Computed values

formula, space group, method, remark, result
Na3Cr3TaSe8, R-3m, r²SCAN, -, abs(m_spin) on Cr (SOC) 3.06 Bohr magnetons; abs(m_spin) on Ta (SOC) 0.46 Bohr magnetons; total m_s (with SOC) 9.97 μB per formula unit
Sn2P2S6, No. 14, HSE, -, theoretical minimum direct band gap 2.59 eV; theoretical electronic band gap E_g with SOC included 2.40 eV; theoretical minimum direct band gap with spin-orbit coupling 2.56 eV
Mg3Rh2Si, No. 227, r²SCAN, -, lightness in the CIE L*a*b* color space 78; a* coordinate in CIELAB color space 6; CIE 1976 b* coordinate -4; CIELAB chroma 7
NaAuTe, No. 194, HSE, -, theoretical energy gap 0.00 eV
BaCeO3, Imma, r²SCAN, -, main component V_zz of the EFG tensor at Ba -8.09 ×10²¹ V/m²; barium electric field gradient (EFG) asymmetry parameter 0.63; magnitude of e²qQ/h at the Ba site 46.2 MHz; frequency of the uppermost Ba NQR line 24.6 MHz; main component V_zz of the EFG tensor at Ce -5.00 ×10²¹ V/m²; cerium electric field gradient (EFG) asymmetry parameter 0.64
Ca2NiPdSn4, Amm2, r²SCAN, "metallic, and in good metals electrons carry most of the heat", K/G 2.24; longitudinal acoustic velocity 3.94 km s⁻¹; transverse sound velocity 2.09 km s⁻¹; average speed of sound 2.33 km s⁻¹; Θ_D 246 K; lower limit of lattice thermal conductivity 0.57 W/m·K
Ca3BiP, No. 221, r2SCAN+rVV10, -, modulus of rigidity (G) 30.6 GPa; modulus of elasticity in tension 73.6 GPa; Poisson ratio 0.20; calculated density 3.83 g cm⁻³; bulk modulus −V(∂P/∂V) 41.0 GPa; universal anisotropy index A^U 0.89
AgAu14Al, No. 123, r²SCAN, -, unscreened free-carrier plasma energy ħω_p 7.11 eV; minimum unscreened plasma energy over polarizations 7.01 eV; localised surface plasmon Q factor (−ε_1/ε_2) for 633 nm light 3.5; solar absorptance α_s (opaque) 21 %; visible transmittance T_vis at a film thickness of 10 nm 57 %; width of the energy range where the principal components of Re ε differ in sign 0.00 eV
Ag12Zn3In, No. 123, r²SCAN, -, g(E_F) 0.27 per eV per atom
Nb2VMn5B2, No. 127, r²SCAN, -, first-neighbor distance r(Mn–B) 2.16 Å; first-neighbor distance r(V–Mn) 2.51 Å; first-neighbor distance r(Nb–B) 2.53 Å
RhF3, No. 62, r²SCAN, -, bulk modulus B 66 GPa
Ba3P2S8, No. 164, r2SCAN+rVV10, -, first-neighbor distance r(P–S) 2.01 Å; first-neighbor distance r(Ba–S) 3.07 Å
SrCuHgF6, No. 5, r²SCAN, -, electron effective mass 36.00 m_0
Fe14CoZn, No. 65, r²SCAN, -, ⟨q_Bader⟩(Fe) 0.03 e; ⟨q_Bader⟩(Co) -0.27 e; ⟨q_Bader⟩(Zn) -0.11 e
C11H20Cl2GeN2, No. 9, r2SCAN+rVV10, -, atomic volume 9.7 A^3/atom
MnB2I8, No. 12, r2SCAN+U+rVV10, -, abs(m_spin) on Mn (SOC) 4.58 Bohr magnetons